LaYO3 (lanthanum yttrium oxide) (R32, No. 155), point defect Ba_Y, on 1 of 6 sublattice sites
functional: DFT (LDA)
remark: doubtful: the moment doesn't fit the electron count, so bands are partly filled on this k-mesh
net spin moment of the cell: 0.738 μB
largest spin moment on one atom: 0.089 μB

Y3ScO6 (R3), Ca substituting for Y (site 1 of 3), 1 in 9
functional: DFT-PBE
net spin moment of the cell: 1 μB
largest spin moment on one atom: 0.193 μB

Cs2SnBr3I3 (Fmm2, No. 42), point defect Te_Br (site 2 of 2), on 1 of 12 sublattice sites
functional: DFT-PBE
net spin moment of the cell: 1 μB
largest spin moment on one atom: 0.369 μB

Mg3SeTe2 (I-4m2), Mn substituting for Mg (next to 2 Se and 2 Te), 6.67% Mn
functional: DFT (r2SCAN)
net spin moment of the cell: 5.001 μB
largest spin moment on one atom: 4.410 μB

SiGe5N8 (Pm, No. 6), point defect Vac_N (q = 0) (site 2 of 8), simulation box of 28 atoms
functional: DFT-PBE
net spin moment of the cell: 1 μB
largest spin moment on one atom: 0.243 μB

GaTe (gallium telluride), point defect Vac_Ga (q = 0) in a sheet, simulation box of 36 atoms
functional: RPBE
remark: doubtful: the moment doesn't fit the electron count, so bands are partly filled on this k-mesh
net spin moment of the cell: 0.589 μB
largest spin moment on one atom: 0.178 μB

Y2TaNbO8 (C2, No. 5), point defect Ba_Y (site 1 of 2), on 1 of 4 sublattice sites
functional: DFT-PBEsol
net spin moment of the cell: 0.997 μB
largest spin moment on one atom: 0.144 μB

SnSi5C6 (P3m1), neutral Si vacancy (site 2 of 5), 36-atom cell
functional: DFT-PBE
remark: doubtful: the moment doesn't fit the electron count, so bands are partly filled on this k-mesh
net spin moment of the cell: 0.717 μB
largest spin moment on one atom: 0.198 μB

Ga4P3As (Amm2, No. 38), point defect Ga_P (q = 0) (site 1 of 2), simulation box of 32 atoms
functional: r²SCAN+D3(BJ)
remark: doubtful: the moment doesn't fit the electron count, so bands are partly filled on this k-mesh
net spin moment of the cell: 0.796 μB
largest spin moment on one atom: 0.097 μB

Ga6Al2TeSe7 (P3m1, No. 156), point defect Si_Al (site 2 of 2), 16.7% Si doping
functional: r²SCAN+D3(BJ)
remark: doubtful: the moment doesn't fit the electron count, so bands are partly filled on this k-mesh
net spin moment of the cell: 0.533 μB
largest spin moment on one atom: 0.087 μB

Mg7ZnO8 (P2/m, No. 10), point defect Li_Mg (site 3 of 5), 14.3% Li doping
functional: SCAN
net spin moment of the cell: 1 μB
largest spin moment on one atom: 0.194 μB

LiInO2 (R-3m), N substituting for O, 1 in 14
functional: DFT-PBEsol
net spin moment of the cell: 1 μB
largest spin moment on one atom: 0.464 μB

zinc-blende silicon carbide, point defect Sb_Si, on 1 of 16 sublattice sites
functional: DFT-PBE
remark: doubtful: the moment doesn't fit the electron count, so bands are partly filled on this k-mesh
net spin moment of the cell: 0.756 μB
largest spin moment on one atom: 0.016 μB

WO3 (Pm-3m), N substituting for O, 8.33% N
functional: DFT-PBE
net spin moment of the cell: 1 μB
largest spin moment on one atom: 0.386 μB

HfZrGe2O8 (I-4, No. 82), point defect Nb_Ge (site 1 of 2), on 1 of 4 sublattice sites
functional: DFT-PBE
net spin moment of the cell: 1 μB

VO (vanadium monoxide) (R-3m, No. 166), point defect Cr_V, on 1 of 16 sublattice sites
functional: DFT-PBE
net spin moment of the cell: 1 μB
largest spin moment on one atom: 2.765 μB

K4Ta2Sb2O11N (P4mm, No. 99), intermediate pair
functional: DFT (r2SCAN)
net spin moment of the cell: 2 μB
largest spin moment on one atom: 1.277 μB

SnSiC2 (P-4m2, No. 115), point defect Vac_Si (q = 0), simulation box of 32 atoms
functional: DFT-PBE
net spin moment of the cell: 2 μB
largest spin moment on one atom: 0.218 μB

TiVP4O14 (P1, No. 1), neutral vanadium-on-phosphorus antisite (site 2 of 4), simulation box of 40 atoms
functional: DFT-PBE
net spin moment of the cell: 2 μB
largest spin moment on one atom: 0.778 μB

KAuCl4 (potassium tetrachloroaurate(III)) (P2_1/c, No. 14), point defect Zn_Au (site 2 of 2), on 1 of 4 sublattice sites
functional: DFT-PBEsol
net spin moment of the cell: 1 μB
largest spin moment on one atom: 0.095 μB

HfNbTi2O8 (Cmm2, No. 35), point defect Vac_O (q = 0) (site 1 of 4), simulation box of 24 atoms
functional: vdW-DF-C09
net spin moment of the cell: 1.734 μB
largest spin moment on one atom: 0.472 μB

rhombohedral ZIS (R3m, No. 160), point defect Sb_S (next to 3 In), 6.25% Sb doping
functional: r²SCAN+D3(BJ)
remark: doubtful: the moment doesn't fit the electron count, so bands are partly filled on this k-mesh
net spin moment of the cell: 0.780 μB
largest spin moment on one atom: 0.128 μB

WMoS2Te2 (P3m1, No. 156), point defect P_S (next to 3 W), 25% P doping
functional: PBE+D3(BJ)
remark: doubtful
net spin moment of the cell: 0.110 μB
largest spin moment on one atom: 0.035 μB

RbLuF4 (R-3m, No. 166), point defect Ba_Rb, on 1 of 4 sublattice sites
functional: DFT-PBEsol
remark: doubtful
net spin moment of the cell: 0.110 μB
largest spin moment on one atom: 0.007 μB

MgZnO2 (R-3m, No. 166), point defect Au_Zn, biaxial ε_∥ = -1.5% in (0001) ({111} in cubic indices), 6.25% Au
functional: DFT-PBEsol
net spin moment of the cell: 1 μB
largest spin moment on one atom: 0.465 μB

In2Al4NAs5 (P3m1), neutral As vacancy (site 2 of 5), 36-atom cell
functional: DFT-PBE
remark: doubtful
net spin moment of the cell: 0.124 μB
largest spin moment on one atom: 0.034 μB

GeC3O8 (C2), Sb substituting for C (site 2 of 2), 1 in 6
functional: PBEsol+D3(BJ)
net spin moment of the cell: 1 μB
largest spin moment on one atom: 0.169 μB

tungstenite (tungsten disulfide) (P6_3/mmc, No. 194), point defect Ga_W, +4.5% (0001) epitaxial strain, dopant fraction 1/8
functional: optB88-vdW
remark: doubtful
net spin moment of the cell: 0.087 μB
largest spin moment on one atom: 0.017 μB

K2Sb2Al2O7 (P-3m1), Sn substituting for Sb, 1 in 4
functional: DFT-PBE
net spin moment of the cell: 1 μB
largest spin moment on one atom: 0.111 μB

SnSi2O6 (C2, No. 5), vanadium-on-tin substitution, on 1 of 4 sublattice sites
functional: DFT-PBEsol
net spin moment of the cell: 1 μB
largest spin moment on one atom: 0.693 μB

Cd2ZnS3 (Cmc21), neutral Cd vacancy (site 2 of 2), 24-atom cell
functional: DFT (LDA)
remark: doubtful: the moment doesn't fit the electron count, so bands are partly filled on this k-mesh
net spin moment of the cell: 1.302 μB
largest spin moment on one atom: 0.287 μB

LiCuAl10O16 (P2/m, No. 10), point defect F_i (q = 0), simulation box of 28 atoms
functional: DFT (r2SCAN)
net spin moment of the cell: 1 μB
largest spin moment on one atom: 0.689 μB